With MACE-MPA-0 (machine-learned potential), we obtain for BiCuO2 in R-3m a cell volume per atom of 13.7 Å³ per atom.
Calculations on In2Ir in Fddd with DFT-PBE yield a cell volume per atom of 20.5 Å³ per atom.